Crystal  Space group  System  Functional  Remark  Result
3C-carborundum  -  Si-on-C antisite (SiC), 3C polytype, charge +1, spin 1/2, about Cs symmetry, nucleus: Si with 3 C at 1.86 to 1.88 Å and 1 Si at 2.16 Å, 2.16 Å from the atom with the most spin, mean of 2 alike  PBEsol on HSE06 geometries  -  net spin on the atom (in its Voronoi cell) 0.016 electrons
m-hafnium dioxide  -  Si–C defect pair (SiHf–CO), charge -1, spin 1/2, on the O site with 4 Hf at a mean 2.20 Å, about C1 symmetry, nucleus: Si with 3 O at 1.66 to 1.74 Å and 1 C at 1.85 Å, part of the defect, 1.85 Å from the atom with the most spin  HSE06  this charge is never the stable one  net spin on the atom (in its Voronoi cell) 0.002 electrons; net s spin on the atom (in its PAW sphere) -0.005 electrons; net p spin on the atom (in its PAW sphere) -0.004 electrons; net d spin on the atom (in its PAW sphere) 0.005 electrons
monoclinic zirconium oxide  P2_1/c, #14  Sr–C defect pair (SrZr–CO), charge -1, spin 1/2, on the O site with 3 Zr at a mean 2.09 Å, about C1 symmetry, nucleus: Zr with 7 O at 2.05 to 2.27 Å, 3.13 Å from the atom with the most spin  HSE06  -  net spin on the atom (in its Voronoi cell) 0.012 electrons; net s spin on the atom (in its PAW sphere) 0.003 electrons; net p spin on the atom (in its PAW sphere) 0.001 electrons; net d spin on the atom (in its PAW sphere) 0.008 electrons
ordered Hf0.5Zr0.5O2  Pc, #7  H–Y defect pair (H(i)–Y(Hf)), polar orthorhombic phase, Hf and Zr in alternate (001) planes, charge -1, spin 1/2, about C1 symmetry, nucleus: Zr with 7 O at 2.10 to 2.30 Å and 1 H at 2.57 Å, with the most spin  DD-PBE0 on HSE06 geometries  this charge is never the stable one  net spin on the atom (in its Voronoi cell) 0.329 electrons
indium(III) phosphide (InP)  -  Si atom occupying a P lattice site (SiP), charge 0, spin 1/2, about Cs symmetry, nucleus: In with 3 P at 2.55 to 2.59 Å and 1 Si at 2.56 Å, 2.56 Å from the atom with the most spin, mean of 2 alike  HSE06  sensitive to the k-mesh  net spin on the atom (in its Voronoi cell) 0.014 electrons; net s spin on the atom (in its PAW sphere) -0.002 electrons; net p spin on the atom (in its PAW sphere) 0.013 electrons; net d spin on the atom (in its PAW sphere) 0.009 electrons
diamond cubic Si  Fd-3m  Te on Si's site next to a vacancy of Si, charge 0, spin 1, about C3v symmetry, nucleus: Si with 3 Si at 2.35 to 2.37 Å, with the most spin, mean of 3 alike  PBEsol on HSE06 geometries  the ground state is unsure  net spin on the atom (in its Voronoi cell) 0.299 electrons
rutile stannic oxide  -  Co atom occupying a Sn lattice site (CoSn), charge -1, spin 2, about D2h symmetry, nucleus: Sn with 6 O at 2.05 to 2.09 Å, 3.68 Å from the atom with the most spin, mean of 4 alike  r2SCAN on HSE06 geometries  -  net spin on the atom (in its Voronoi cell) 0.003 electrons
wurtzite GaN  P63mc  Fe on Ga's site next to Mg on Ga's site, charge -1, spin 5/2, about Cs symmetry, nucleus: Mg with 4 N at 2.03 to 2.05 Å, part of the defect, 3.16 Å from the atom with the most spin  HSE06  -  net spin on the atom (in its Voronoi cell) 0.008 electrons; net s spin on the atom (in its PAW sphere) 0.001 electrons; net p spin on the atom (in its PAW sphere) 0.002 electrons; net d spin on the atom (in its PAW sphere) 0.001 electrons
A-type lanthanum(III) oxide  -  vacancy–F defect pair (VO–FO), charge -3, spin 1, on the O site with 6 La at a mean 2.73 Å and the O site with 4 La at a mean 2.39 Å, about C1 symmetry, nucleus: La with 6 O at 2.31 to 2.72 Å and 1 F at 2.95 Å, 3.83 Å from the atom with the most spin  HSE06  the ground state is unsure  net spin on the atom (in its Voronoi cell) 0.158 electrons; net s spin on the atom (in its PAW sphere) 0.005 electrons; net p spin on the atom (in its PAW sphere) 0.011 electrons; net d spin on the atom (in its PAW sphere) 0.040 electrons; net f spin on the atom (in its PAW sphere) 0.016 electrons
hafnon (hafnium orthosilicate)  -  Sc atom occupying a Hf lattice site (ScHf), charge +1, spin 1, about C1 symmetry, nucleus: Hf with 8 O at 2.06 to 2.28 Å, 4.07 Å from the atom with the most spin  r2SCAN on HSE06 geometries  a lower, rearranged state exists  net spin on the atom (in its Voronoi cell) -0.012 electrons
rutile germanium oxide  -  Tc atom occupying a Ge lattice site (TcGe), charge -1, spin 1, about D2h symmetry, nucleus: Tc with 6 O at 2.00 to 2.01 Å, part of the defect and with the most spin  PBEsol on HSE06 geometries  -  net spin on the atom (in its Voronoi cell) 1.569 electrons
zinc-blende GaAs  F-43m  Cr on Ga's site, charge -1, spin 2, about Cs symmetry, nucleus: Ga with 4 As at 2.41 to 2.46 Å, 4.07 Å from the atom with the most spin  PBEsol on HSE06 geometries  -  net spin on the atom (in its Voronoi cell) 0.022 electrons
rutile titania  P4_2/mnm, #136  H–Ga defect pair (H(i)–Ga(Ti)), charge -1, spin 1/2, about C1 symmetry, nucleus: Ti with 6 O at 1.95 to 2.04 Å, with the most spin  DD-PBE0 on HSE06 geometries  -  net spin on the atom (in its Voronoi cell) 0.591 electrons
zinc-blende Si0.5Ge0.5  -  F–B defect pair (F(i)–B(Ge)), an ordered alloy, charge -1, spin 1/2, about Cs symmetry, nucleus: Si with 4 Ge at 2.35 to 2.40 Å, 2.35 Å from the atom with the most spin  HSE06  this charge is never the stable one; probably depends on the cell's size  net spin on the atom (in its Voronoi cell) 0.037 electrons; net s spin on the atom (in its PAW sphere) 0.006 electrons; net p spin on the atom (in its PAW sphere) 0.001 electrons; net d spin on the atom (in its PAW sphere) 0.004 electrons
gallium(III) phosphide (GaP)  -  O–Cd defect pair (OP–CdGa), charge -1, spin 1/2, about C3v symmetry, nucleus: P with 4 Ga at 2.36 to 2.38 Å, 6.08 Å from the atom with the most spin, mean of 6 alike  r2SCAN on HSE06 geometries  this charge is never the stable one; probably depends on the cell's size  net spin on the atom (in its Voronoi cell) 0.010 electrons
C  Fd-3m  Nb on C's site, charge -1, spin 1, about Td symmetry, nucleus: Nb with 12 C at 1.90 to 2.59 Å, part of the defect and with the most spin  r2SCAN on HSE06 geometries  -  net spin on the atom (in its Voronoi cell) 1.202 electrons